DFT results

- ScCuSb (P-6m2): r2SCAN shear modulus 39 GPa, Young's modulus 102 GPa
- Ta3B4As (P-6m2, No. 187): r2SCAN shear modulus 182 GPa, Young's modulus 447 GPa